Calculated properties

## α-Ga2O3 (R-3c) doped with Ce on 6.25% of the Ga sites (2.6×10²¹ cm⁻³), periodic dopants in the neutral charge state, lattice vectors of the r2SCAN-relaxed undoped host, spin-orbit effects omitted
r2SCAN results
remark: not checked against measurements; dopant states pin the Fermi level, so the carrier count is an estimate
share of the conduction band edge on Ce: 2.0 %
spin splitting of the conduction band edge (minority minus majority): 0.015 eV